DFT results

- LiFeP in P4/nmm, No. 129, element: Fe: r2SCAN+rVV10 range of the isomer shifts of ⁵⁷Fe's sites 0.00 mm/s, quadrupole splitting of ⁵⁷Fe 0.41 mm/s